Computed values

Crystal  Case  Method  Remark  r(O-H) [Å]  r(O-Si) [Å]  r(O_surf–Y_ads) [Å]  d(H···O) of the donated H-bond [Å]
α-cristobalite SiO$_{2}$ (101) with silanol number α$_{OH}$ = 4.9 nm⁻² (single silanols)  surface O atom (bonded to H and Si, and to Y of the adsorbate; donating an H bond to O; 0.1 Å below the adsorbate-free surface's top heavy atom) beside the adsorbed product of the step O-Y(C5H5)2* + O3 → O-Y(C5H5)(C5H5O3)* (earlier: YCp3 binds at O-H and loses Cp as CpH), adsorbate coverage of 0.61 per nm²  r²SCAN+rVV10  the product may have lower forms  0.98  1.67  2.45  2.14